DFT results

Calculations on cubic ZrAuTl (F-43m, #216) with r²SCAN yield a calculated electronic band gap of 0.5 eV.
Calculations on Na4Li2Cu4SiTe7 (C2221) with HSEsol yield a calculated electronic band gap of 1.3 eV.
Calculations on Tm2CuO4 (I4/mmm) with r2SCAN+U (remark: 4f levels left out) yield a calculated electronic band gap of 1.1 eV.
With r²SCAN, we obtain for tetragonal YGeO3 (P41212, #92) (NM calculation) a calculated electronic band gap of 4.0 eV.
Calculations on trigonal Cu5FeAlRh5O13 (P3m1, #156) with r2SCAN+U yield a calculated electronic band gap of 1.1 eV.
With r²SCAN, we obtain for monoclinic BaRuO4 (P21/c, #14) a calculated electronic band gap of 1.2 eV.
With r²SCAN, we obtain for monoclinic Mg3Co4Ge3 (Cm, #8) a calculated electronic band gap of 0.0 eV.
With HSE06, we obtain for tetragonal silica (SiO2) (I-42d, #122) a calculated electronic band gap of 6.8 eV. In the lab, SiO2 (amorphous, fused silica) shows a band gap of 8.9 eV.